WAl$_2$ (P6$_4$22), pressure: 4 GPa by SG4 => density of states within about 0.2 eV of the Fermi level 0.720 states/eV per atom
C15 ZrCo2 (Fd-3m), +0.5% biaxial strain in the (001) plane by r2SCAN-L => density of states within about 0.2 eV of the Fermi level 1.292 states/eV per atom, energy relative to the unstrained cell 0.495 meV/atom, mean in-plane stress, positive in tension 1.472 GPa
Co$_3$Ni$_5$ (P4/mmm), using the Co$_3$Cu$_5$ cell parameters by GGA-PBEsol => density of states within about 0.2 eV of the Fermi level 1.067 states/eV per atom, spin polarisation near the Fermi level -70.04 %, largest spin moment on one atom 1.752 μB, orbital moment of the most magnetic element 0.085 μB
Sc$_4$ZrCd$_5$ (P4/mmm) by GGA-PBEsol => density of states within about 0.2 eV of the Fermi level 1.071 states/eV per atom, shear modulus (Hill average) 35.00 GPa, Young's modulus (Hill average) 91.74 GPa, elastic constant C11 99.56 GPa, elastic constant C12 70.37 GPa, elastic constant C13 72.29 GPa
Co$_3$Pd$_2$ (P$\bar{3}$m1) by GGA-PBEsol => density of states within about 0.2 eV of the Fermi level 1.010 states/eV per atom, spin polarisation near the Fermi level -41.44 %, largest spin moment on one atom 1.794 μB, orbital moment of the most magnetic element 0.089 μB
HfRhIn$_5$ (P4/mmm), pressure: 2 GPa by DFT-LDA => density of states within about 0.2 eV of the Fermi level 0.401 states/eV per atom
CeAu2Si2 (I4/mmm) by DFT-LDA => density of states within about 0.2 eV of the Fermi level 1.888 states/eV per atom, spin polarisation near the Fermi level 72.00 %, largest spin moment on one atom 0.518 μB [experimental value: ordered moment 1.29 μB (for Ce, neutron diffraction)]
ordered Cs$_{0.5}$Rb$_{1.5}$CuSn (Pm), biaxially strained by +1% in the (010) plane by r2SCAN meta-GGA => density of states within about 0.2 eV of the Fermi level 0.686 states/eV per atom, energy relative to the unstrained cell 0.573 meV/atom, mean in-plane stress, positive in tension 0.267 GPa
TaCoNi$_2$ (Amm2), biaxially strained by +1.5% in the (001) plane by GGA-PBEsol => density of states within about 0.2 eV of the Fermi level 0.428 states/eV per atom, energy relative to the unstrained cell 7.229 meV/atom, mean in-plane stress, positive in tension 6.482 GPa
Ir$_3$Zn$_2$ (R$\bar{3}$m) by r2SCAN meta-GGA => density of states within about 0.2 eV of the Fermi level 0.570 states/eV per atom
rock-salt CdTe (Fm-3m), +0.8% uniaxial strain along [001] by DFT-LDA => density of states within about 0.2 eV of the Fermi level 0.508 states/eV per atom, mean Fermi velocity 5.685 10⁵ m/s
Sc$_6$RuSe$_2$ (P$\bar{6}$2m) by SCAN => density of states within about 0.2 eV of the Fermi level 0.912 states/eV per atom
AuGaSeTe (R3m) by TASK => density of states within about 0.2 eV of the Fermi level 0.597 states/eV per atom
HfZrNi$_2$Au (Cmmm), biaxially strained by +1% in the (001) plane by DFT-LDA (remark: doubtful) => density of states within about 0.2 eV of the Fermi level 0.607 states/eV per atom
V$_2$Pt$_3$ (Cmcm) by HSE03 => density of states within about 0.2 eV of the Fermi level 0.775 states/eV per atom
Hf$_2$AlN (R3m) by GGA-PBEsol => density of states within about 0.2 eV of the Fermi level 0.361 states/eV per atom, mean Fermi velocity 4.960 10⁵ m/s
RuRh$_8$ (I4/mmm) by MS2 => density of states within about 0.2 eV of the Fermi level 1.023 states/eV per atom
W$_2$TiSe$_6$ (P$\bar{6}$m2), using the W$_2$TiS$_6$ cell parameters by DFT-LDA => density of states within about 0.2 eV of the Fermi level 0.219 states/eV per atom
Zr6RuS (P-1) by r2SCAN meta-GGA => density of states within about 0.2 eV of the Fermi level 0.567 states/eV per atom
LaNiO2 (P4/mmm), +2.4% uniaxial strain along [001] by HISS => density of states within about 0.2 eV of the Fermi level 0.048 states/eV per atom, spin polarisation near the Fermi level 72.68 %, largest spin moment on one atom 1.003 μB, energy relative to the unstrained cell 6.063 meV/atom, uniaxial stress, positive in tension 6.049 GPa
Ti$_6$CuP$_2$ (P$\bar{6}$2m) by r2SCAN meta-GGA => density of states within about 0.2 eV of the Fermi level 0.749 states/eV per atom, shear modulus (Hill average) 93.50 GPa, Young's modulus (Hill average) 233.5 GPa, elastic constant C11 289.7 GPa, elastic constant C12 101.0 GPa, elastic constant C13 99.18 GPa
LuMn$_2$Sn$_2$ (I4/mmm), biaxially strained by -3% in the (100) plane by GGA-PBEsol (remark: not the ground state) => density of states within about 0.2 eV of the Fermi level 1.038 states/eV per atom, largest spin moment on one atom 2.993 μB, energy relative to the unstrained cell 9.381 meV/atom, mean in-plane stress, positive in tension -2.489 GPa
V$_6$C$_3$P (R3) by r2SCAN meta-GGA => density of states within about 0.2 eV of the Fermi level 0.681 states/eV per atom
LaPb$_2$ (Cmmm) by r2SCAN-L => density of states within about 0.2 eV of the Fermi level 0.534 states/eV per atom